Simulation summary

At the r2SCAN+rVV10 level, BiZnSr2P (space group P21/m) shows a me* along b of 0.49 m0, an electron effective mass at 11° from the normal to the bc plane of 0.56 m0 and an effective mass mn* for electrons 11° away from the c axis of 1.1 m0.
According to r²SCAN, Bi2IrRhZr2 (space group Pm) has an electron effective mass at 2° from the normal to the bc plane of 0.27 m0, a me* along b of 0.28 m0 and an effective mass mn* for electrons 2° away from the c axis of 0.29 m0.
At the r2SCAN+rVV10 level, CdCu2GeTeSe3 (space group Cm) shows an electron effective mass perpendicular to the ab plane of 0.047 m0, a me* along b of 0.054 m0 and an electron effective mass me* along the a direction of 0.067 m0.
At the r2SCAN+rVV10 level, AlC4N2H4Br3 (space group C2/c) shows an electron m* at 5° relative to the a axis of 3.4 m0, a me* along b of 4.0 m0 and an electron effective mass at 5° from c* of 30 m0.
According to r²SCAN, HfCr3GaSe8 (space group R3m) has an ab-plane effective electron mass of 0.25 m0 and an electron effective mass me* along the c direction of 0.70 m0.
At the r²SCAN level, MoPaY2O8 (space group Cmmm) shows an electron effective mass me* along the c direction of 14 m0, an electron effective mass me* along the a direction of 16 m0 and a me* along b of 19 m0.
At the r²SCAN level, CuRbHF6 (space group P1) shows an electron effective mass at 2° from [1−10] of 30 m0.
At the r²SCAN level, RuZn3K2F12 (space group R-3m) shows an electron effective mass me* along the c direction of 17 m0.
According to r2SCAN+rVV10, SnCaBa2Te4 (space group P2/m) has a me* along b of 0.39 m0, an electron effective mass at 8° from [101] of 0.40 m0 and an electron effective mass at 8° from [10−1] of 0.50 m0.
At the r²SCAN level, ScAgSe2 (space group P212121) shows an electron effective mass me* along the a direction of 0.57 m0, an electron effective mass me* along the c direction of 4.3 m0 and a me* along b of 5.3 m0.
According to r2SCAN+rVV10, Cu(NO3)2·6H2O (space group P-1) has a me* at 4° from b of 43 m0.
At the r²SCAN level, CuLuO3 (space group Pnma) shows a me* along b of 0.96 m0, an electron effective mass me* along the c direction of 1.4 m0 and an electron effective mass me* along the a direction of 3.1 m0.